DFT results

- VN (vanadium(III) nitride) (space group P-6m2), dissolved Ru, chemical potentials bounded by the elemental phases or spontaneous vacancy formation, competing compounds not considered: r2SCAN (remark: not checked against measurements; this route is in doubt) Q_int (equilibrium, V-rich, from the most stable site) 9.65 eV, Q_int (equilibrium, N-rich, from the most stable site) 12.36 eV
- Hf0.5Zr0.5O2:Cr (Pca2₁, 18.8% cation-site substitution, 4.69% of O sites vacant for charge balance), zero external stress, one Hf13Zr13Cr6O61 SQS supercell, one domain, index 1 for the long axis and 3 for the polar axis, pointing along P relative to fluorite: r2SCAN (remark: not checked against measurements) effective piezoelectric coefficient d33,f of a clamped film along c -8.14 pm/V
- amorphous HfO2 with 6.7 OH/nm², reaction O-H* + Ru(EtCp)(dmpd) → O-Ru(EtCp)* + Hdmpd (Ru(EtCp)(dmpd) = (2,4-dimethylpentadienyl)(ethylcyclopentadienyl)ruthenium), 10 Pa gas pressure, 1.19 nm² cell: transition-state theory on ωB97M-V//r2SCAN+rVV10 (remark: r2SCAN+rVV10 missed its lab check on sticking probabilities; one patch of a glass that a learned potential made) Arrhenius activation energy for reaction from the adsorbed state (250 °C) 1.50 eV, log10 of the rate constant from the adsorbed state in s⁻¹ at 250 °C -2.6, lg(k_rev/s⁻¹), T = 250 °C 7.4, log10 of the reaction probability at 250 °C -6.9
- amorphous SiO2 with 4.1 OH/nm², reaction O-[C3H9Si]* + WF6 → O-WF5* + [C3H9Si]F at a full inhibitor layer of (dimethylamino)trimethylsilane (bound by SiMe3(NMe2) + H* → SiC3H9* + C2H7N; 2.8 per nm²), cell footprint 1.45 nm²: optB88-vdW//r2SCAN+rVV10 (remark: not checked against measurements; one patch of a glass that a learned potential made; the slab has a lower form) energy of the transition state with respect to the separated reactants 1.21 eV, energy barrier with respect to the adsorbed state 1.65 eV, adsorbed-product state energy with respect to the isolated reactants -0.32 eV, overall reaction energy, separated reactants to separated products -0.22 eV
- borosilicate glass (BSG) with 4 B atoms per 15 Si atoms (Si30B8O72 cell), one Ar atom, in the ring of 8 Si, 3 B and 11 O forming one cell's limiting constriction, whose centre lies 1.92 Å from the nearest atom of the undistorted network, shortest contact 2.67 Å for Ar···O: PBE0-D3(BJ) on r2SCAN+rVV10 geometries (remark: not checked against measurements; the glass is a bond-switching model) permeation activation energy E_P (maximum along the most favorable pathway through the glass, measured from the free gas) 0.99 eV, E_a for diffusion (highest transition state on the easiest route through the glass vs. the most stable site) 1.19 eV
- ZnF2(110) surface, ligand transfer F* + SiHCl(CH3)2 → Cl* + SiHF(CH3)2, which hands Cl to a top Zn atom (originally bonded to 5 F), simulation cell with a 1.65 nm² cross-section parallel to the surface: rev-vdW-DF2//r2SCAN+rVV10 (remark: not checked against measurements) energy of adsorption before the reaction step (negative if bound) -0.95 eV, overall reaction energy, separated reactants to separated products -0.46 eV, reaction energy from the separated reactants to the adsorbed products, before desorption -0.86 eV, E_des of the gaseous product 0.40 eV, ΔE_rxn (separated reactants → separated products, lowest-energy surface configuration found) -0.65 eV
- the reaction Al(C2H5)(EtCp)* → Al(C2H5)* + (EtCp)* on Al/Ni-terminated NiAl(110): r2SCAN+rVV10//rev-vdW-DF2 (remark: the same calculation in rev-vdW-DF2 missed its lab check) barrier height from the adsorbed reactant to the transition state 0.25 eV
- extra Co atom in organosilicate glass (SiCOH) with one methyl group to each Si, q = +2, E_F = E_g/2 above the VBM, average of the lowest-energy sites of all cells: DD-PBE0 on r2SCAN geometries (remark: not checked against measurements; the glass is a bond-switching model) solution energy relative to a free cobalt atom -0.49 eV
- the reaction CHNH2* → CHNH* + H* on Al-terminated Al3Ti(110): rev-vdW-DF2 (remark: this method missed its lab check) barrier height from the adsorbed reactant to the transition state 0.89 eV
- amorphous form of InGaZnO4, Zn atom (neighbours O at 1.98, 1.99, 1.99 and 2.05 Å; nearest metal Zn at 3.00 Å; 2.2 Å from the defect) at an O vacancy (charge +2; the missing O was bonded to 1 In, 1 Ga and 2 Zn; nearest metals Ga at 2.0 Å, Zn at 2.1 Å, Zn at 2.2 Å, In at 2.4 Å and Ga at 3.5 Å): r2SCAN (remark: such values missed their lab check; a learned potential made the glass) ⁶⁷Zn quadrupole coupling constant (C_Q) 22.3 MHz, EFG tensor asymmetry 0.66
- CHCHO adsorbed on Ru(10-11): rev-vdW-DF2 shortest C-Ru distance (adsorbate C, surface Ru) 2.04 Å, shortest O-Ru distance (adsorbate O, surface Ru) 2.10 Å, C–H bond distance in the adsorbate 1.10 Å, carbon–carbon bond length in the adsorbate 1.41 Å, C–O bond distance in the adsorbate 1.35 Å
- Gd-Nb co-doped m-ZrO2 (P21/c), 6.25 cat% Gd and 6.25 cat% Nb, zero pressure, one Zr28Gd2Nb2O64 SQS: r2SCAN+rVV10 mean Gd charge state from Bader partitioning, positive for electron loss 2.19 e, mean Zr charge state from Bader partitioning, positive for electron loss 2.68 e, mean Nb charge state from Bader partitioning, positive for electron loss 2.88 e, mean O charge state from Bader partitioning, positive for electron loss -1.33 e
- bare NiSi(010), in the setting Pnma, whose b is the shortest axis, Ti atom (in Cl3Ti; bonded to 3 Cl, and to 3 Si and 4 Ni of the surface) of reacted TiCl4 (split into Cl3Ti (on Ni and Si) and Cl (on Si)), coverage 0.89 per nm²: PBEsol ΔSCF on r2SCAN+rVV10 geometries (remark: its lab check passed, but had no case like this; the thin slab distorts; the surface is metastable, as it has a lower form; its calibration, in a metal, may not carry over; other products may be lower; less sure for a transition metal in a compound) Ti 2p3/2 binding energy (referenced to the Fermi level, calibrated to one measured line) 454.50 eV
- gas-phase ion-pair formation e⁻ + Se(OEt)2 → Se(OEt)⁻ + OEt⁺ (rearranged) + e⁻: PBE0-D3(BJ)//ωB97X-D3(BJ) (remark: not checked against measurements) thermochemical onset at 0 K 6.89 eV
- amorphous In-Ga-Zn oxide (In:Ga:Zn = 1:1:2), O atom (neighbours Ga at 1.82 Å (which has 3 O), Zn at 1.99 Å (4 O), Zn at 2.12 Å (4 O), In at 2.28 Å (6 O); 3.05 Å from the defect) at an O vacancy (charge +1; the missing O was bonded to 1 In and 2 Ga; nearest metals Ga at 1.8 Å, In at 2.3 Å, Ga at 3.0 Å, Zn at 3.1 Å and Ga at 3.4 Å): HSE06 on r2SCAN geometries (remark: not checked against measurements; a learned potential made the glass; it may ionize in a larger cell; this form is never the stable one in HSE06) ¹⁷O a_iso -50.4 MHz, smallest-magnitude principal component of the oxygen-17 hyperfine interaction -43.5 MHz, ¹⁷O hyperfine tensor eigenvalue of second-largest magnitude -43.8 MHz, ¹⁷O hyperfine coupling A_zz (largest-magnitude principal value) -63.9 MHz
- reaction Co(tmeda)Cl2* + SiH3* → Co(tmeda)Cl* + SiH3Cl* on Si-terminated CoSi2(111), tmeda: tetramethylethylenediamine: harmonic transition-state theory on optB88-vdW//rev-vdW-DF2 (remark: the same calculation in rev-vdW-DF2 missed its lab check on barriers; only an estimate, as no saddle converged) 200 °C forward rate constant per site at unit coverages, log10(k/s⁻¹) 9.8, 300 °C forward rate constant per site at unit coverages, log10(k/s⁻¹) 9.9, 400 °C forward rate constant per site at unit coverages, log10(k/s⁻¹) 10.0, lg(k_rev/s⁻¹) at 300 °C, site-normalised, unit coverages 10.1
- appearance of Cl⁺ from gaseous InH2Cl under electron impact (co-products: InH2 + 2 e⁻): ωB97M-V//ωB97X-D3(BJ) (remark: not checked against measurements) thermochemical onset at 0 K 17.21 eV
- clean, fully strained Si0.5Ge0.5(001)-2×1, lattice-matched in plane to Si (strain −2.0%), reaction GeH4(g) → GeH3* + H* (dissociative adsorption) at the two atoms of one dimer (bare Si and bare Si), cell cross-section 2.36 nm² parallel to the surface: r2SCAN+rVV10 (remark: not checked against measurements; one random arrangement of the alloy) energy of adsorption before reaction, with negative values for bound states -0.56 eV, reaction energy relative to the separated reactants -2.32 eV
- rearranged form of bare β-Si3N4(0001), after replacing 2 N by 3 O at 0.7 places per nm², simulation cell with a 1.50 nm² cross-section parallel to the surface: rev-vdW-DF2//r2SCAN+rVV10 modification-induced vacuum level shift, measured against the potential deep inside the slab 0.07 eV
- the Σ97 (5 5 12)[1-10] symmetric tilt grain boundary in bcc Mo: LAK + Landauer transport (remark: the same calculation in r2SCAN missed its lab check) Sharvin-corrected specific resistance 0.775 fΩ m², mean electron reflection probability 47.4 %, ballistic Landauer conductance per unit area 0.6119 ×10¹⁵ S/m²
- wurtzite Al0.67Sc0.33N co-doped with Zn (4.17% of cation sites) and Ti (4.17% of cation sites), zero pressure, one Al28Sc16Ti2Zn2N48 SQS: r2SCAN (remark: the same calculation in r2SCAN+rVV10 missed its lab check) optical dielectric constant normal to the c-axis 5.19, electronic dielectric constant along [0001] 5.51
- amorphous Ga2O3, 72 Ga atoms, defect-free, quenched sample 2: r2SCAN (remark: such values missed their lab check; a learned potential made the glass) mean absolute ⁷¹Ga quadrupolar coupling constant C_Q over all sites 16.1 MHz, average absolute ⁷¹Ga NQCC (C_Q) across the 32 sites bonded to 4 O atoms 18.1 MHz, average absolute ⁷¹Ga NQCC (C_Q) across the 35 sites bonded to 5 O atoms 14.6 MHz, average absolute ⁷¹Ga NQCC (C_Q) across the 5 sites bonded to 6 O atoms 14.0 MHz
- Ir(111)-(2×2) with 0.25 ML of O in fcc sites, F atom (bonded to W; one of 4 alike) of intact adsorbed WF6, at a coverage of 0.98/nm²: PBEsol ΔSCF on r2SCAN+rVV10 geometries (remark: not checked against measurements; partly dissociated, with a bond stretched by over 18%; a bond of the surface opens) F 1s binding energy shift relative to F bonded to W in gas-phase WF6 (work function of the adsorbate-free surface added) -4.12 eV
- isolated neutral Zn–Pt diatomic system, lowest state found, referenced to the free atoms: scalar-relativistic MP2 (remark: not checked against measurements; lacks spin-orbit coupling, which matters here) pair potential V(r) at r = 1 Å 175.3 eV, pair potential V(r) at r = 1.1 Å 109.9 eV, pair potential V(r) at r = 1.2 Å 69.12 eV, pair potential V(r) at r = 1.3 Å 42.59 eV, pair potential V(r) at r = 1.4 Å 25.95 eV, pair potential V(r) at r = 1.5 Å 15.17 eV